Computed values

We ran DFT-HSE06 on a (100)-oriented Sc₂V₃O₈ surface (C2/m) (14.9 Å thin film) and found that its conduction band minimum below the vacuum level is 1.00 eV. We ran DFT-PBEsol on a (100)-oriented CsCaMnCl₆ surface (C2) (6.9 Å thin film) and found that its conduction band minimum below the vacuum level is 5.57 eV. When a (100)-oriented SrCuSF surface (P4/nmm) (9.7 Å thin film) is calculated with HISS, the conduction band minimum below the vacuum level is 1.74 eV. When a (112̄0)-oriented GaBAs₂ surface (P3m1) (7.3 Å thin film) is calculated with DFT-PBEsol, the conduction band minimum below the vacuum level is 4.23 eV. We ran r2SCAN+D3(BJ) on a (010)-oriented ordered In₀.₂₅Al₀.₇₅As₀.₇₅Sb₀.₂₅ surface (Cm) (10.4 Å thin film) and found that its conduction band minimum below the vacuum level is 4.27 eV. We ran DFT-HSE06 on a (100)-oriented Li₂EuGeS₄ surface (I4̄2m) (13.0 Å thin film) and found that its conduction band minimum below the vacuum level is 4.04 eV. When a (010)-oriented BeHg₅Te₆ surface (Cm) (20.2 Å thin film) is calculated with SCAN+rVV10, the conduction band minimum below the vacuum level is 4.67 eV. We ran HSEsol on a 2D form of NaTaOCl₄ and found that its conduction band minimum below the vacuum level is 4.77 eV. When a 2D form of ZrSnSe₄ is calculated with r2SCAN+rVV10, the conduction band minimum below the vacuum level is 5.59 eV. When Cl_O (site 1 of 3) in a sheet of SnI₂O₆F₂ (1/18 substitution) is calculated with HLE16 (remark: doubtful), the conduction band minimum below the vacuum level is 7.08 eV. We ran DFT-HSE06 on a (11-20) film of Ga4BP4Sb (about 8 Å thick (on the ordered crystal's own axes)) (remark: doubtful: this k-mesh is coarse for a metal) and found that its conduction band minimum below the vacuum level is 4.16 eV. We ran DFT-PBEsol on the (010) surface of CuBiO2 (C2/m) (5.4 Å film) and found that its conduction band minimum below the vacuum level is 3.50 eV.